{"compound": "tetragonal Ca2IrSn8", "space_group": "P4/mmm", "method": "r2SCAN", "states at the Fermi level per eV per atom of its element (Ca 3d)": 0.17, "states at the Fermi level per eV per atom of its element (Ir 5d)": 0.22, "states at the Fermi level per eV per atom of its element (Sn 5s)": 0.050, "states at the Fermi level per eV per atom of its element (Sn 5p)": 0.20}
{"compound": "orthorhombic Nb2Pt3", "space_group": "Immm", "method": "r2SCAN", "states at the Fermi level per eV per atom of its element (Nb 4d)": 0.84, "states at the Fermi level per eV per atom of its element (Pt 5d)": 0.27}
{"compound": "orthorhombic NbRuPd2", "space_group": "Pmma", "method": "r2SCAN", "states at the Fermi level per eV per atom of its element (Nb 4d)": 0.64, "states at the Fermi level per eV per atom of its element (Ru 4d)": 0.75, "states at the Fermi level per eV per atom of its element (Pd 4d)": 0.32}
{"compound": "cubic CoRuGaSi", "space_group": "F-43m", "method": "r2SCAN", "states at the Fermi level per eV per atom of its element (Co 3d)": 0.36, "states at the Fermi level per eV per atom of its element (Ru 4d)": 0.39, "states at the Fermi level per eV per atom of its element (Ga 4s)": 0.047, "states at the Fermi level per eV per atom of its element (Ga 4p)": 0.094, "states at the Fermi level per eV per atom of its element (Si 3p)": 0.10}